Calculated properties

transition-state theory on optB88-vdW//r2SCAN+rVV10 predicts that WF6 adsorbed on a full inhibitor layer of bis(dimethylamino)dimethylsilane (bound by SiMe2(NMe2)2 → SiC4H12N* + C2H6N*; 1.3 per nm²) on clean W(110) (cell footprint 1.48 nm²) (remark: not checked against measurements; the inhibitors move aside, over an unknown barrier; with estimated vibrations) has a lg(k$_{des}$/s⁻¹), molecular desorption, T = 250 °C of 12.5.
transition-state theory on HSE06-D3(BJ)//r2SCAN+rVV10 predicts that the reaction O-H* + HfCl4 → O-HfCl3* + HCl at a full inhibitor layer of 1,3-dimethylimidazol-2-ylidene (bound by IMe + H* → C5H9N2*; 0.8 per nm²) on a-HfO$_2$ with an OH site density of 6.7 sites/nm² (1.19 nm² surface unit cell, gas-phase pressure of 10 Pa) (remark: not checked against measurements; from a constrained structure, not a true saddle; one patch of a glass that a learned potential made; the products lie above the transition state; with estimated vibrations) has a log₁₀ of the net reaction rate per surface site (s⁻¹) at 150 °C, side reactions ignored of -5.8, a log₁₀ of the net reaction rate per surface site (s⁻¹) at 250 °C, side reactions ignored of -1.6 and a log₁₀ of the net reaction rate per surface site (s⁻¹) at 350 °C, side reactions ignored of 1.1.